DFT (r2SCAN) predicts that Hf3CoSi3 (hafnium cobalt silicide) (space group C2/m) has a largest sphere-integrated spin magnetisation of 0.80 μB.
DFT (r2SCAN) gives Na2CaPaF8 (sodium calcium protactinium fluoride) (space group I-4m2) an average QTAIM charge of Na of 0.91 e, an average QTAIM charge of Ca of 1.70 e, an average QTAIM charge of Pa of 2.93 e and an average QTAIM charge of F of -0.81 e.